Computed values

CsKH6HfO6 (#146) by SevenNet-0 (machine-learned potential) -> volume per atom 12.2 A^3/atom
SnIn2Ag3 (#123), +2.25% uniaxial strain along [100] by LDA -> volume per atom 19.7 A^3/atom
GeSi11 (C222) by GFN1-xTB (tight binding) -> volume per atom 17.0 A^3/atom
ReMoS2Se2 (#8), +1.6% biaxial strain in the (100) plane by PBE+D3(BJ) -> volume per atom 18.5 A^3/atom